| Crystal | Symmetry | Case | Functional | Remark | Result |
|---|---|---|---|---|---|
| Ga15GeAs11Sb3 | Cm | - | DFT (LDA) | - | a-axis length 6.995 angstrom; cell parameter along the b axis 12.12 angstrom; lattice constant c 16.66 angstrom |
| Ga4AlP4As | Imm2 | - | DFT-PBEsol | - | enthalpy of formation -0.41 eV/atom |
| chalcopyrite AgInSe2 | I-42d | (110) surface, 8.6 Å film | rev-vdW-DF2 | doubtful: it includes the strain energy of another functional's geometry | E_surf 0.40 J/m^2 |
| NaBiSSe | Pmn21 | - | PBE0@PBE | - | calculated lowest direct bandgap 2.407 eV |